Calculations on CsBe2ScAl6V2O18 (R-3m, no. 166) with r2SCAN meta-GGA yield a V/N of 11.8 Å^3/atom. With r2SCAN meta-GGA, we obtain for NaCuS2 (C2/m, no. 12) a V/N of 20.8 Å^3/atom.